DFT results

Compound  Symmetry  Functional  Electronic density of states at the Fermi level N(E_F) [per eV per atom]
Ba2Pt4InBi3  P-4m2  r2SCAN+rVV10  0.57
Sc8OSe4S3  R-3m  DFT (r2SCAN)  0.37
Cu3Au2Be2  C2/m  DFT (r2SCAN)  0.24
YGaSn2  I4/mmm  DFT (r2SCAN)  0.30
Ta4Nb3Sn  P4/mmm  DFT (r2SCAN)  0.97
NiPd5Zn6  Cmmm  DFT (r2SCAN)  0.22
tetragonal pentavanadium trisilicide  -  DFT (r2SCAN)  0.58
Sr2Au4In3Bi  P-4m2  DFT (r2SCAN)  0.45
rhombohedral B13C2  -  DFT (r2SCAN)  0.22
WMnAl  I4mm  DFT (r2SCAN)  0.40
V8Mn2Fe  C2/m  DFT (r2SCAN)  0.53
La3Y  Cmmm  DFT (r2SCAN)  1.49
ScMgPd2  Fm-3m  DFT (r2SCAN)  0.57
Co6CuP4  P-6m2  DFT (r2SCAN)  0.22
Mg2Pd3Sn2  R3m  DFT (r2SCAN)  0.37
Ac3Ni2MnO9  P-3m1  r2SCAN+U  0.068
Nb4GeC2  Cmcm  DFT (r2SCAN)  0.37
LaMg4Zn2  Cmmm  DFT (r2SCAN)  0.55
La6Ir3Cu  P2_1/m  DFT (r2SCAN)  0.62
AgAu4Ge  Amm2  DFT (r2SCAN)  0.27
EuCd2  Imma  DFT (r2SCAN)  0.74
Ni2MnS4  Imma  DFT (r2SCAN)  0.38
YCuZnSi2  I-4m2  DFT (r2SCAN)  0.26
La5RuZn2  Pbam  DFT (r2SCAN)  1.01
LaCu11Ga  C2/m  DFT (r2SCAN)  0.33
YbNi  Pnma  DFT (r2SCAN)  2.07
LaFeZr2N4  Cmcm  DFT (r2SCAN)  0.41
Ti5Mn3  P4/mmm  DFT (r2SCAN)  0.70
BaCo2B2  I4/mmm  DFT (r2SCAN)  0.34
Ca2IrZn  R3m  r2SCAN+rVV10  0.65
YMnGe  Pnma  DFT (r2SCAN)  0.50
YFeBC  P4/nmm  DFT (r2SCAN)  0.43